Simulation summary

Formula & Symmetry & System & Functional & Result \\
\hline
AgCuI$_{2}$ & I$\bar{4}$2d & H$_{\mathrm{i}}$ defect & r2SCAN+rVV10, against HSE06's band edges & defect's donor level, below the conduction-band bottom 2.12 eV; interstitial hydrogen's acceptor level above the valence-band top 1.12 eV; defect's deepest level, from the nearer band edge 1.12 eV \\
NbNi$_{6}$Al & Fm$\bar{3}$m & - & r²SCAN & density 8.52 g/cm³; energy above competing phases 34 meV/atom; cohesive energy 5.07 eV/atom; states at Fermi level 0.17 per eV per atom \\